Formula, Symmetry, System, Theory, Remark, Result
trigonal Nb₂C, #164, -, PBEsol+DMFT, -, largest screened d-shell local moment in the paramagnetic phase 0.032 μB; maximum short-time (τ = 0) d-shell moment 1.683 μB; m*/m_band 1.078
tetragonal PtPdIr₈, #83, -, HSE06, -, calculated band gap 0.00 eV
sinoite (Si₂N₂O), -, (100) plane strained biaxially by +0.8%, PET-MAD-S 1.6 (machine-learned potential), -, orientation-averaged phonon thermal conductivity at 300 K 76.09 W m⁻¹ K⁻¹; average lattice thermal conductivity of the isotopically pure crystal at 300 K 77.36 W m⁻¹ K⁻¹
trigonal Pb₂BaTe₃, #164, lattice fixed to that of BaSn₂Te₃, DD-RSH-CAM, -, calculated lowest direct band-gap energy E_dir 1.660 eV
orthorhombic RuMn₂Si, #47, -, RPA@PBEsol, doubtful: it includes the strain energy of another functional's geometry, ΔEf -0.33 eV/atom
rhombohedral MoK₃O₃F₃, #146, -, HSE06, -, calculated band gap 5.60 eV
V2TiO5, Cmcm, on the lattice of Al2TiO5, r²SCAN, -, average distance from each atom to its closest neighbor 1.858 angstrom; mean distance between the vanadium site and the 6 closest atoms 1.936 angstrom
rhombohedral NbAg₃S₃Se, #160, -, r²SCAN, -, electron band mass 1.33 m_e
tetragonal HfZnSb, #129, -, r²SCAN, -, volume per atom 21.0 Å³ per atom
SnGe7C2, I-4m2, -, HSE06, -, average DOS within approximately ±0.2 eV of the Fermi level 0.157 states/eV per atom
LaYMo2N6, Amm2, -, HISS, -, calculated lowest direct band-gap energy E_dir 2.344 eV
tetragonal Ga₂CuCo, #119, -, LDA, -, average DOS within approximately ±0.2 eV of the Fermi level 0.353 states/eV per atom; ⟨vF⟩ 5.142 10⁵ m/s
monoclinic TiZrZnMgN₄, #10, -, PBEsol, -, volume per atom 10.5 Å³ per atom
SiGe7, R3, -, vdW-DF3-opt1, doubtful: it includes the strain energy of another functional's geometry, ΔEf 0.13 eV/atom
trigonal ZnSn₂Pb₂Te₅, #156, -, PBEsol, -, hole eff. mass (directional harmonic avg.) 0.292 m_e; polycrystalline shear modulus in the Voigt-Reuss-Hill approximation 20.73 GPa; VRH Young's modulus 53.07 GPa; νH 0.280; longitudinal acoustic velocity (polycrystalline average) 3.102 km s⁻¹
GeSe2, P42/mnm, -, vdW-DF-C09, -, average DOS within approximately ±0.2 eV of the Fermi level 0.555 states/eV per atom
tetragonal AgZnZr, #129, -, LDA, -, average DOS within approximately ±0.2 eV of the Fermi level 0.571 states/eV per atom
rhombohedral Sn₂Pb₂SeTe₃, #160, -, PBEsol, -, lattice parameter along the a axis 4.440 angstrom; lattice parameter c 43.51 angstrom; density 7.467 g/cm³; average distance from each atom to its closest neighbor 3.113 angstrom
cubic HgLi₂Se, #225, -, WC, -, volume per atom 18.8 Å³ per atom
triclinic ordered Hf₀.₅Zr₁.₅Sb, #1, -, r²SCAN, -, ΔEf -0.69 eV/atom
cubic GaAgRhIr, #216, lattice fixed to that of IrRhZnGa, PBEsol, -, average DOS within approximately ±0.2 eV of the Fermi level 0.928 states/eV per atom; ⟨vF⟩ 3.770 10⁵ m/s
rhombohedral InScS₂, #160, -, r2SCANh, -, calculated lowest direct band-gap energy E_dir 2.340 eV
SrCaMg3Ga, R3m, -, optB86b-vdW, -, average DOS within approximately ±0.4 eV of the Fermi level 0.649 states/eV per atom; mixing enthalpy with respect to R-3m Ca₂Mg₃Ga and R-3m Sr₂Mg₃Ga 3.461 meV/atom
trigonal HgB₂C₈N₈, #164, -, r2SCAN+D3(BJ), -, volume per atom 16.4 Å³ per atom